Within ωB97M-V//ωB97X-D3(BJ), the gas-phase dissociative electron attachment e⁻ + SnH(NH2)2 → Sn(NH2)2 + H⁻ (remark: not checked against measurements) is found to have a 0 K thermochemical limit for the reaction of 0.28 eV.

Within B2GP-PLYP-D3(BJ)//ωB97X-D3(BJ), the gas-phase dissociative electron attachment e⁻ + AlMe2(vinyl) → AlMe(vinyl) + CH3⁻ (remark: not checked against measurements) is found to have a 0 K thermochemical limit for the reaction of 3.52 eV.

the gas-phase dissociative ionization e⁻ + HfCl(OH)2 → Hf(OH)2 + Cl⁺ + 2 e⁻ was studied in PBE0-D3(BJ)//ωB97X-D3(BJ) (remark: not checked against measurements), where its 0 K thermochemical limit for the reaction equals 18.23 eV.

Within ωB97M-V//ωB97X-D3(BJ), the gas-phase dissociative electron attachment e⁻ + SiMe2(OSiMe3) → SiMe(OSiMe3) + CH3⁻ (remark: not checked against measurements) is found to have a 0 K thermochemical limit for the reaction of 2.13 eV.

the gas-phase dissociative ionization e⁻ + CoClBr2 → CoBr2⁺ + Cl + 2 e⁻ was studied in PBE0-D3(BJ)//ωB97X-D3(BJ) (remark: not checked against measurements; a ground state's spin is unsure), where its 0 K thermochemical limit for the reaction equals 11.96 eV.

Within B2GP-PLYP-D3(BJ)//ωB97X-D3(BJ), the gas-phase ion-pair formation e⁻ + ZrH2F2 → ZrHF2⁺ + H⁻ + e⁻ (remark: not checked against measurements) is found to have a 0 K thermochemical limit for the reaction of 10.29 eV.

the gas-phase dissociative ionization e⁻ + Se(OH)(OEt) → Se(OH)⁺ + OEt + 2 e⁻ was studied in PBE0-D3(BJ)//ωB97X-D3(BJ) (remark: not checked against measurements; a structure keeps a stray imaginary mode), where its 0 K thermochemical limit for the reaction equals 11.38 eV.

Within CCSD(T)//ωB97X-D3(BJ), the gas-phase dissociative ionization e⁻ + WMe3 → WMe2 + CH3⁺ + 2 e⁻ (remark: not checked against measurements) is found to have a 0 K thermochemical limit for the reaction of 12.75 eV.